Calculated properties

| Crystal | System | Theory | Remark | Energy of reaction per attached molecule starting from the unfunctionalised substrate and the gas (negative if downhill) [eV] |
|---|---|---|---|---|
| bare Cu(111) | ordered monolayer of the alcohol C18H38O (R-OH → RO* + ½ H2, R = octadecyl), 5.21 molecules per nm², 2 per cell | optB88-vdW on rev-vdW-DF2 geometries | not checked against measurements | -2.23 |